[r2SCAN+rVV10] monolayer MoS2, with one top S in 16 missing, etch step SF4(g) → F (on 3 Mo) + SF3 (near the surface, with no covalent bond to it) (SF4 breaking its S-F bond), 1.40 nm² cell: F-S distance at the transition state (a bond that the reaction breaks) = 2.13 Å
[r2SCAN+rVV10] ZrO2(001) (monoclinic phase, bare surface), etch step SF6(g) → F (on 2 Zr) + SF5 (on 1 O and 1 Zr) (SF6 breaking its S-F bond), 1.07 nm² supercell (remark: the surface is metastable, as it has a lower form): F-S distance at the transition state (a bond that the reaction breaks) = 2.24 Å, lower bound on the transition state's imaginary frequency = 277 cm-1